DFT results

| compound | symmetry | system | measured | method | remark | result |
|---|---|---|---|---|---|---|
| TlKCdO₂ | I4mm | - | - | HSE | - | formation enthalpy -0.8 eV atom⁻¹ |
| VGeO₂ | R3̄m | - | - | GGA-PBEsol | doubtful | V/N 11 A^3/atom |
| Ba₂AuAs | Fm3̄m | - | - | GGA-PBEsol | - | V/N 30 A^3/atom |
| Hf₂Ti₂PdCu | Cmmm | superlattice, 1/1 stacking | - | r²SCAN | - | formation enthalpy -0.3 eV atom⁻¹ |
| Ni₂SnTe₂ | - | atomically thin sheet | - | TM | doubtful: it includes the strain energy of another functional's geometry | formation enthalpy -0.3 eV atom⁻¹ |
| SrLaCuSTe₂ | Cmcm | - | - | PET-OMat-S (machine-learned potential) | - | V/N 28 A^3/atom |
| FeCoC | P2/m | superlattice, 1/1 stacking | - | r2SCAN+SOC | - | calculated energy band gap 0.0 eV |
| PbGe₅ | P2₁/m | - | - | r2SCAN+SOC | - | calculated energy band gap 0.0 eV |
| HfFeAg₄ | F4̄3m | - | - | HISS | - | calculated energy band gap 0.0 eV |
| Ti₄CrWAl₂Ga₂ | P2/m | superlattice, 2/2 stacking | - | BLYP | doubtful: it includes the strain energy of another functional's geometry | formation enthalpy -0.2 eV atom⁻¹ |
| B11 TiAu | P4/nmm | - | - | PBEsol+DMFT | - | calculated energy band gap 0.0 eV |
| FePd2Ag | P4/mmm | - | - | GGA-PBEsol | - | calculated density 10.88 g/cm3; nearest-neighbor distance averaged over all atoms 2.638 Å; a 2.764 Å; c-axis length 7.525 Å; mean nearest-neighbour (NN) distance of silver for a coordination number of 12 2.812 Å |
| Ca₂SiGeO₆ | Fm3̄m | superlattice, 1/1 stacking | - | HSE | - | average electron effective mass 0.32 m_0 |
| HfTiGe | P4/mbm | superlattice, 1/1 stacking | - | r2SCAN-L | doubtful: the average over energy may be far from the value at the Fermi level itself, and can even change the other way | DOS near EF (about ±0.4 eV) 0.534 states/eV per atom |
| La₂PdPtGa₂N₂ | P4̄m2 | superlattice, 1/1 stacking | - | BEEF-vdW | - | V/N 18 A^3/atom |
| Mo₂B₃ | Cmcm | - | - | HSE | - | V/N 9 A^3/atom |
| Hf2C | Fd-3m | - | - | MS-PBEl | - | DOS near EF (about ±0.4 eV) 0.367 states/eV per atom |
| orthorhombic iridium monosilicide | - | - | formation enthalpy = -133.89 kJ/mol, or -0.69383 eV/atom | SG4 | - | formation enthalpy -0.8 eV atom⁻¹ |
| HfZrB₄ | P6/mmm | superlattice, 1/1 stacking | - | TM | - | formation enthalpy -1.1 eV atom⁻¹ |
| Rb6TeSe5 | P31m | - | - | N12-SX | - | photon energy at which the absorption coefficient reaches 10 μm⁻¹ 4.063 eV; reflectivity at 589 nm 10.57 %; real refractive index (589 nm) 1.963; imaginary refractive index (589 nm) 0.002; real refractive index (193 nm) 2.326; imaginary refractive index (193 nm) 0.896 |
| BaSrZn2Si2 | P4mm | - | - | r2SCAN+rVV10 | - | reflectivity at 589 nm 51.66 %; real refractive index (589 nm) 4.931; imaginary refractive index (589 nm) 2.371; real refractive index (193 nm) 0.839; imaginary refractive index (193 nm) 1.851 |
| Lu2TaNbO8 | C2 | 1 + 1 superlattice | - | HSE06+BSE | doubtful | lowest direct exciton binding energy 1.031 eV; energy of the first bright exciton 5.075 eV; RI at 589 nm (incl. excitons) 2.216 |
| LaFeC₂ | Cc | - | - | HSE | - | magnetic moment per atom 0.4 μ_B/atom |
| Nb₂ZrTiSi₄ | Pm | - | - | DFT-LDA | - | DOS near EF (about ±0.4 eV) 0.519 states/eV per atom |